{"formula": "ordered Sn0.5GeSi1.5N4", "sg": "C2/m, no. 12", "case": "+3.6% uniaxial strain along [100]", "xc": "PBEsol", "distance from Si to its farthest first-shell neighbor [angstrom]": 2.025, "average Poisson strain [%]": -0.655}
{"formula": "ordered Sn0.375Ge0.375Si0.25", "sg": "Pmm2, no. 25", "xc": "PBEsol", "distance from Si to its farthest first-shell neighbor [angstrom]": 2.593}